Simulation summary

When the (001) surface of LaTaO4 [I41/a] (11.5 Å film) is calculated with HSE06, the computed band gap Eg is 5.97 eV. We ran vdW-DF2 on the (100) surface of ZrTiZnGa [I-4m2] (6.2 Å film) and found that its computed band gap Eg is 0.00 eV. When Ca2IrPdN2 [Pmmm, No. 47] is calculated with LDA, the computed band gap Eg is 0.00 eV. When CaSc4Pd5 [P4/mmm, No. 123] is calculated with HSE12s, the computed band gap Eg is 0.00 eV. When Ti2FeIr [P4/mmm, No. 123] is calculated with GGA-PBEsol, the computed band gap Eg is 0.00 eV. We ran HISS on an ultrathin sheet of WSTe [R3m, No. 160] (2-layer) and found that its computed band gap Eg is 1.18 eV. We ran AM05 on HfAu4Hg [C2/m, No. 12] and found that its computed band gap Eg is 0.00 eV. We ran r²SCAN on the (010) surface of MgTiAu4 [Cmmm] (8.6 Å film) and found that its computed band gap Eg is 0.00 eV. We ran HISS on SrCuO6I [P312, No. 149] and found that its computed band gap Eg is 3.32 eV. When Ni2CuS6 [C2/m, No. 12] is calculated with SG4, the computed band gap Eg is 0.00 eV. We ran HSE06 on the (010) facet of CsRbPdSe2 [Imm2, No. 44] (thickness t = 19.0 Å) and found that its computed band gap Eg is 1.24 eV. We ran HSE06 on the (010) facet of BaScAuTe3 [P2_1/m, No. 11] (thickness t = 13.0 Å) and found that its computed band gap Eg is 1.67 eV. When the (100) facet of Cd4HgS4Te [Imm2, No. 44] (thickness t = 8.5 Å) is calculated with HISS, the computed band gap Eg is 1.96 eV. When AlInB6N6P2 [C2, No. 5] is calculated with HSE06+D3(BJ), the computed band gap Eg is 2.79 eV. When HfTiGe2O8 [Imm2, No. 44] is calculated with HSE06, the computed band gap Eg is 3.46 eV. When the (10-10) facet of Zr6GeBi2 [P-62m, No. 189] (thickness t = 13.2 Å) is calculated with HSE06, the computed band gap Eg is 0.00 eV. When NbSn2Te3SSe2 [Cm, No. 8] is calculated with HSE06+D3(BJ), the computed band gap Eg is 0.00 eV. We ran HSEsol on the (11-20) facet of MgAs2O6 [P-31m, No. 162] (thickness t = 7.2 Å) and found that its computed band gap Eg is 3.83 eV. When the (100) facet of SrAgZn2In [Imm2, No. 44] (thickness t = 6.5 Å) is calculated with HSE06, the computed band gap Eg is 0.00 eV. We ran HSE06 on the (010) facet of MgY2HfO6 [P2_1/c, No. 14] (thickness t = 8.5 Å) and found that its computed band gap Eg is 4.50 eV. We ran r²SCAN+D3(BJ)-ATM on Ca3Cu2O4Br2 [I4/mmm] and found that its computed band gap Eg is 0.00 eV. We ran HISS on the (100) surface of Sr2Ag2Ga [C2/c] (15.0 Å film) and found that its computed band gap Eg is 0.00 eV. We ran rev-vdW-DF2 on MgCd2S3 [Immm, No. 71] and found that its computed band gap Eg is 0.60 eV. When CrTe2I [C2/m, No. 12] is calculated with PBEsol+DMFT, the computed band gap Eg is 0.48 eV. When the (100) surface of NaAg2Cl3 [I4/mmm] (7.8 Å film) is calculated with GGA-PBEsol, the computed band gap Eg is 1.61 eV. When an ultrathin sheet of indium sulfide [Cm, No. 8] (1L) is calculated with rVV10, the computed band gap Eg is 1.41 eV. When bulk In2S3 (β, I41/amd) is measured, the band gap is 2.1 eV (indirect). We ran HSE12 on Mg2Cd3SeTe4 [R3m] and found that its computed band gap Eg is 1.74 eV. When Ti3Cu2O [P4132] is calculated with HSE06, the computed band gap Eg is 0.00 eV. When Hf2TiN3 [P21/m] is calculated with GGA-PBEsol, the computed band gap Eg is 0.00 eV. When α-rubidium telluride [Pnma, No. 62] is calculated with WC, the computed band gap Eg is 1.68 eV. Measurements on Rb2Te (phase not stated) find a band gap of 3.3 eV. When the (11-20) facet of AlBN2 [R3m, No. 160] (thickness t = 4.3 Å) is calculated with LAK, the computed band gap Eg is 1.70 eV. When ZnWSe4 [Pnc2, No. 30] is calculated with AM05, the computed band gap Eg is 0.00 eV.